At the r2SCAN+D3(BJ) level, monoclinic Hg$_{7}$BiO$_{8}$ (Cm, monoclinic) (pair in the far arrangement) shows a lattice constant a of 13.59 Å, a lattice constant b of 10.70 Å, a lattice constant c of 9.510 Å and a shortest distance between the two Bi atoms of 4.628 Å.
According to r2SCAN meta-GGA, Ni replacing Co ($\mathrm{Ni_{Co}}$) in rhombohedral Nb$_{2}$Cr$_{3}$Co (R$\bar{3}$m, rhombohedral) (site fraction 1/4) has a lattice constant a of 4.741 Å, a lattice constant c of 12.38 Å, a mean distance from the doped site to its 6 nearest neighbours of 2.484 Å and a change in volume per atom of 0.095 %.
According to r2SCAN meta-GGA, In substituting for Sn in Rh6SnSb (Fm-3m) (1 in 4) has a lattice constant a of 7.850 Å, a mean distance from the doped site to its 12 nearest neighbours of 2.786 Å and a change in volume per atom of -0.011 %.
At the r2SCAN meta-GGA level, B replacing Si ($\mathrm{B_{Si}}$) (next to 3 Ge and 1 Si) in monoclinic Sn$_{3}$Ge$_{5}$Si$_{4}$ (Pm, monoclinic) (12.5% B doping) shows a lattice constant a of 7.015 Å, a lattice constant b of 4.037 Å, a lattice constant c of 10.08 Å, a mean distance from the doped site to its 4 nearest neighbours of 2.190 Å and a change in volume per atom of -3.343 %.
At the r2SCAN+rVV10 level, Co substituting for Mn in MnPS3 (C2/m) (1 in 6) shows a lattice constant a of 5.999 Å, a lattice constant b of 10.40 Å, a lattice constant c of 6.744 Å, a mean distance from the doped site to its 6 nearest neighbours of 2.514 Å and a change in volume per atom of -1.229 %.
According to HSE06 hybrid DFT, ScBiS3 (P21/m) has a lattice constant a of 6.387 Å, a lattice constant b of 3.831 Å, a lattice constant c of 11.22 Å, a density of 4.450 g/cm³, a mean distance to the nearest neighbour of 2.573 Å and a β of the conventional cell of 107.9 °.
At the r2SCAN meta-GGA level, C substituting for Ge in GeS2 (I-42d) (1 in 10) shows a lattice constant a of 5.628 Å, a lattice constant c of 8.855 Å, a mean distance from the doped site to its 4 nearest neighbours of 1.845 Å and a change in volume per atom of -3.047 %.
According to r2SCAN meta-GGA, Cd replacing Mg ($\mathrm{Cd_{Mg}}$) in monoclinic MgLa$_{2}$Y (C2/m, monoclinic) (site fraction 1/8) has a lattice constant a of 7.611 Å, a lattice constant b of 7.611 Å, a lattice constant c of 9.832 Å, a mean distance from the doped site to its 12 nearest neighbours of 3.500 Å and a change in volume per atom of -0.348 %.